With r²SCAN on HSE06 geometries, we obtain for the aluminum–nitrogen complex (AlZr–NO) in monoclinic ZrO₂ (charge +1, spin 1/2, on the O site with 3 Zr at a mean 2.09 Å, about C1 symmetry, nucleus: Zr with 7 O at 2.01 to 2.36 Å, 3.28 Å from the atom with the most spin) (remark: this charge is never the stable one; the isotropic part lacks core polarization; in a test radical the isotropic part was over 25% off the all-electron value) an axial ⁹¹Zr hyperfine coupling b (A∥ = a + 2b) of -1.94 MHz.